First-principles data

α-quartz GeO₂, V_O-Hᵢ associate, minimum-energy configuration at every charge state; DD-r²SCAN (remark: not checked against measurements); minimum principal component of the elastic dipole tensor, charge state +1, Fermi level at the valence band maximum (positive for expansion) -7.1 eV; intermediate principal value of the elastic dipole tensor (positive = expansive) for charge state +1, Fermi level at the VBM -2.1 eV; maximum eigenvalue of the elastic dipole tensor Pij for q = +1 and EF = E_VBM (positive = expansive) 1.6 eV